We ran strained cells' levels (r2SCAN, without spin-orbit coupling) on Au3SbS3 [R3c, No. 161] (temperature: 600, bands: hse06, carriers: electrons, doping: 19) and found that its electrons' deformation potential is 0.5 eV.
When FeNi8 [C2/m, No. 12] is calculated with r2SCAN, the calculated band gap is 0.00 eV.